DFT results

a Si vacancy near the interface of pseudomorphic Si0.75Ge0.25 on Si(001), 4.8 Å into the Si0.75Ge0.25 from interface 1, at a site bonded to 4 Si by TASK (remark: one site in one model; one charge is only metastable; the defect moves or rebonds away from this site; includes a wider rearrangement of the stack; the same calculation in HSE06 missed its lab check) -> defect transition level (+2/0) above E_V of Si₀.₇₅Ge₀.₂₅ -0.31 eV, defect transition level (+1/0) above E_V of Si₀.₇₅Ge₀.₂₅ -0.34 eV
Si dangling bond with mixed Ge/O/Si backbonding near the interface of a HfO₂/SiO₂ stack on Si₀.₇₅Ge₀.₂₅(001) pseudomorphic to Si, 0.6 Å inside Si₀.₇₅Ge₀.₂₅ from interface 1, the top Si₀.₇₅Ge₀.₂₅ (001) surface capped by SiO₂ by DFT (r2SCAN) (remark: one site in one model; one charge is only metastable; the same calculation in HSE06 failed its lab check on Si and SiC) -> defect transition level (0/-1) above E_V of Si₀.₇₅Ge₀.₂₅ 0.88 eV